Compound & System & Theory & Remark & Result \\
\hline
fragmentation of adsorbed SiH$_{3}$N(CH$_{3}$)$_{2}$ into N(CH$_{3}$)$_{2}$ and SiH$_{3}$ adspecies on Si-terminated CoSi$_{2}$(111) & - & optB88-vdW//rev-vdW-DF2 & the same calculation in rev-vdW-DF2 missed its lab check; the surface itself rearranges; only an estimate, as no saddle converged & energy barrier for the surface reaction from the adsorbed initial state 0.78 eV; saddle-point energy with respect to the gaseous reactant -0.26 eV \\
gaseous Zn(vinyl)2⁺ & doublet, cation of: divinylzinc & ωB97X-D3(BJ) & - & center-to-ligand d$_{min}$(Zn–C) 1.906 Å; longest Zn(center)–C(ligand) distance 2.064 Å; C–Zn–C angle 177 deg \\
hydroxylated monoclinic HfO$_{2}$($\bar{1}$11) surface (2.3 terminal OH/nm², 2.3 bridging OH/nm²) & surface O atom (bonded to 3 Hf, and to Zr of the adsorbate; 1.5 Å below the adsorbate-free surface's top heavy atom) beside the adsorbed product of the step O-H* + ZrCl4 → O-ZrCl3* + HCl, adsorption density 0.76 nm⁻² & r2SCAN+rVV10 & the product may have lower forms & O-Hf bond length (min) 2.13 Å; longest O-Hf bond distance 2.25 Å; O–Zr(ads) bond length 2.25 Å \\
gas-phase dissociative electron attachment e⁻ + Mo(NtBu)2Br2 → Mo(NtBu)2Br⁻ + Br & - & ωB97M-V//ωB97X-D3(BJ) & not checked against measurements; far from the other functionals & thermodynamic threshold energy at 0 K 1.67 eV \\